crystal & case & theory & remark & result \\
\hline
a-InGaZnO (In:Ga:Zn = 1:1:4) & O atom (bonded to 2 In and 1 Zn at 1.90 to 2.07 Å), defect-free, melt-quenched sample 2 & HSE06 on r²SCAN geometries & such values missed their lab check; a learned potential made the glass & ¹⁷O quadrupole coupling C_Q (eQV_zz/h) 4.75 MHz \\
a-InGaZnO (In:Ga:Zn = 1:2:1) & O atom (of a hydroxyl; neighbours Zn at 1.99 Å (which has 4 O), Zn at 2.03 Å (4 O), Zn at 2.09 Å (4 O); H at 0.967 Å; 0.97 Å from the defect) at interstitial H (charge +1; as a hydroxyl; nearest metals Zn at 2.5 Å, Zn at 2.5 Å, Zn at 2.5 Å, Ga at 3.2 Å and Ga at 3.2 Å) & LAK on r²SCAN geometries & such values missed their lab check; a learned potential made the glass & ¹⁷O quadrupole coupling C_Q (eQV_zz/h) -6.70 MHz; η_Q 0.16 \\
amorphous InGaZnO4 generated with a cooling rate of 270 K/ps & O atom (bonded to 3 Ga at 1.80 to 1.99 Å), defect-free, melt-quenched sample 4 & r²SCAN & such values missed their lab check; a learned potential made the glass & ¹⁷O quadrupole coupling C_Q (eQV_zz/h) 4.45 MHz; η_Q 0.44 \\
amorphous Ga-Zn oxide (Ga:Zn = 2:1) & O atom (bonded to 1 Ga and 3 Zn; 3.37 Å from the defect) at interstitial H (charge +1; as a hydroxyl; nearest metals Ga at 2.4 Å, Ga at 2.5 Å, Zn at 2.8 Å, Zn at 2.9 Å and Zn at 3.3 Å) & r²SCAN & such values missed their lab check; a learned potential made the glass; includes a lasting rearrangement of the glass & ¹⁷O quadrupole coupling C_Q (eQV_zz/h) 2.55 MHz; η_Q 0.44 \\